Computed values

[BEEF-vdW] Cu₂FeI₄ (#121): largest atomic spin magnetic moment = 3.272 Bohr magnetons
[DFT (PBEsol)] Sr₂MnSnO₆ (#87), +1.2% (001) biaxial strain: largest atomic spin magnetic moment = 2.504 Bohr magnetons, total energy per atom referenced to zero strain = 3.201 meV per atom, mean in-plane stress σ∥ (positive = tensile) = 3.514 GPa